Calculated properties

Nb at the coincidence interface of Cu(111) with Si-terminated 3C-SiC(111), one solute atom per 0.72 nm², matched at 13:9 surface cells, rotated by 13.9°, SiC strained by -1.4% and -1.4% by r2SCAN meta-GGA (remark: not checked against measurements; an idealized interface, with no sites tried inside the SiC) -> segregation energy from a substitutional site in bulk Cu (negative if bound) (most stable site) -1.22 eV
bare TiN(100) facet, reaction TiCl3* → TiCl2* + Cl* (further dissociation; following TiCl4 → TiCl3* + Cl*; the grafted Ti is bonded to one N of the surface), slab model with a 1.16 nm² lateral cell by r2SCAN+rVV10 -> zero-point correction to the activation barrier -0.01 eV, zero-point correction to the reaction energy -0.01 eV
amorphous SiOCN with 11% H (modelled as Si40O40N18C10H14), reaction Si-N + H2S → Si-SH + H-N of one molecule with one Si-N bond, at one 1.74 Å bond picked as typical, with the attacked Si bonded to 3 O and 1 N, and the leaving N to 1 H and 2 Si at angles of 107° and 139° to the bond by r2SCAN+rVV10 (remark: the glass is a bond-switching model; the attacked bond doesn't fully break) -> zero-point correction to the transition-state energy (relative to the free gas and the empty glass) 0.03 eV, zero-point correction to the reaction energy (from the free gas and the empty glass) 0.19 eV
amorphous In-Zn oxide (In:Zn = 1:3), O atom (bonded to 1 In and 4 Zn; 3.35 Å from the defect) at two interstitial H from a split H2 (charge 0; as one H on metal and a hydroxyl; the metals nearest to either H are Zn at 1.6 Å, Zn at 2.3 Å, Zn at 2.4 Å, Zn at 2.4 Å and Zn at 2.6 Å) by HSE06 on r2SCAN geometries (remark: such values missed their lab check; a learned potential made the glass) -> quadrupole coupling C_Q of ¹⁷O -0.76 MHz
reaction Rh(Me-amd)(CO)2* → Rh(CO)2* + Me-amd* on Rh(111) precovered with 5.7 NH per nm², 1.57 nm² cell, Me-amd: N,N'-dimethylacetamidinate by harmonic transition-state theory on RPBE//rev-vdW-DF2 (remark: the barrier may be too high, as the path starts above the reactants' lowest state; may be too fast, as any rise to the separated fragments isn't counted) -> log10 of the forward rate constant in s⁻¹ (200 °C) 0.8, log10 of the forward rate constant in s⁻¹ (300 °C) 2.7, log10 of the forward rate constant in s⁻¹ (400 °C) 4.1, log10 of the reaction probability per collision from the gas (300 °C, if the layer doesn't block it) -14.9
bare (010) surface of β-Ga2O3, etch step CH3F(g) → CH3 (on 1 O) + F (on 2 Ga), with the surface's Ga-O parted (CH3F breaking its C-F bond), simulation box with 1.37 nm² in-plane area by r2SCAN+rVV10 (remark: the surface is metastable, as it has a lower form; charges from the smooth valence density) -> total Bader charge of the atoms that came from the gas (at the transition state) -0.08 e, total Bader charge of the atoms that came from the gas (with the products adsorbed) -0.15 e
monoclinic ZrO2 (P2_1/c, No. 14), As_O center, oxygen site having 3 zirconium neighbours, mean distance 2.09 Å, excess of spin-up over spin-down worth 0 μB at charge +3 and 1 μB at charge +2, charge +3 relaxed to a metastable form by DD-r2SCAN + one-dimensional multiphonon theory with HSE06 coupling (remark: it has rearranged away from the named sites; one charge is never the lowest (negative U); other routes probably dominate; such values missed their lab check badly, and real capture can be far faster) -> direct multiphonon capture cross-section at 300 K (electron capture at charge +3) 3e-20 cm²
bixbyite In2O3 (Ia-3), Tc on In's site, on the In site with 6 O neighbours at a mean 2.19 Å, net spin 1 μB at charge +3 and 2 μB at charge +2 by r2SCAN meta-GGA (remark: this method missed its lab check) -> transition level above valence band (+3/+2) 0.27 eV, transition level below conduction band (+3/+2) 1.40 eV
wurtzite AlN (P6_3mc, No. 186), Vac_Al–Ga_Al complex, charge -2, spin 1/2, about Cs symmetry, nucleus: N with 2 Al at 1.86 Å and 1 Ga at 1.92 Å, with the most spin by DD-PBE0 on HSE06 geometries -> isotropic ¹⁴N hyperfine coupling a 32.7 MHz, axial ¹⁴N hyperfine coupling b (A∥ = a + 2b) 37.4 MHz, quadrupole coupling eQVzz/h of ¹⁴N 4.95 MHz, net spin on the atom (in its Voronoi cell) 0.816 electrons
monoclinic HfO2, Si_Hf–F_O complex, charge 0, spin 1/2, on the O site with 3 Hf at a mean 2.08 Å, about C1 symmetry, nucleus: Si with 3 O at 1.68 to 1.72 Å, part of the defect and with the most spin by DD-PBE0 on HSE06 geometries (remark: the isotropic part lacks core polarization) -> isotropic ²⁹Si hyperfine coupling a -1891 MHz, axial ²⁹Si hyperfine coupling b (A∥ = a + 2b) -56.7 MHz
amorphous In-Zn oxide (In:Zn = 1:5), In atom (bonded to 5 O; 3.09 Å from the defect) at an O vacancy with one H 2.2 Å away (charge -1; as H on metal; the missing O was bonded to 4 Zn; the metals nearest to the vacant site are Zn at 1.6 Å, Zn at 1.6 Å, Zn at 1.9 Å, Zn at 2.3 Å and Zn at 3.4 Å) by r2SCAN meta-GGA (remark: such values missed their lab check, which had only other elements; a learned potential made the glass; it may ionize in a larger cell; metals trap two of the electrons, and in HSE06 such forms are almost never as stable as charge +1; the sign means little, as η is near 1) -> quadrupole coupling C_Q of ¹¹⁵In -119 MHz, field-gradient asymmetry η 0.93
gas-phase dissociative ionization e⁻ + Pt(MeCp)HMe2 → Pt(MeCp)Me2⁺ + H + 2 e⁻ by B2GP-PLYP-D3(BJ)//ωB97X-D3(BJ) (remark: not checked against measurements) -> thermochemical threshold energy at 0 K 9.40 eV
bare hex-La2O3(0001), ordered monolayer of the carboxylic acid C19H38O2 (R-COOH → RCOO* + H*, R = octadecyl, H* on a surface anion), 2-molecule cell, 3.74 molecules/nm² by rev-vdW-DF2 (remark: includes a rearrangement of the surface) -> number of gauche bonds in the tails 0 per cell, mean number of bonds to the surface 3 per molecule, mean bond length from the molecule's O to the surface's La 2.71 Å
a Si vacancy near the interface of SiO2 on Si0.75Ge0.25(110) strained to Si, 6.5 Å into the Si0.75Ge0.25 from interface 2, at a site bonded to 2 Ge + 2 Si by HSE06 hybrid DFT (remark: one site in one model; one charge is only metastable; this method missed its lab check) -> transition level above valence band of Si0.75Ge0.25 (+2/+1) -0.36 eV, transition level below conduction band of Si0.75Ge0.25 (+2/+1) 1.26 eV, transition level above valence band of amorphous SiO2 (+2/+1) 3.49 eV, transition level below conduction band of amorphous SiO2 (+2/+1) 3.98 eV, transition level above valence band of Si0.75Ge0.25 (+1/0) -0.26 eV, transition level below conduction band of Si0.75Ge0.25 (+1/0) 1.16 eV
3C-SiC (F-43m, No. 216), Zn_Si center, 3C polytype, charge +1, spin 3/2, about Td symmetry, nucleus: C with 4 Si at 1.88 to 1.89 Å, 6.02 Å from the atom with the most spin, mean of 12 alike by r2SCAN on HSE06 geometries -> net spin on the atom (in its Voronoi cell) 0.013 electrons
Al substituting for Ni at the coincidence interface of Pnma NiSi(010) with Ta-terminated WC-type TaN(0001), one impurity atom per 1.42 nm², near-coincidence match of 5:19 surface cells, in-plane rotation 7.4°, misfit accommodated by straining TaN 3.5% and -3% by r2SCAN meta-GGA (remark: this method missed its lab check; an idealized interface, with no sites tried inside the TaN; the host has moments that may be an artifact; the conductor would break within itself first) -> Rice-Wang change in the work of separation per solute atom (negative if embrittling) (solute on the TaN fracture surface) 0.29 eV, change in the work of separation per area (solute on the TaN fracture surface) 0.03 J/m²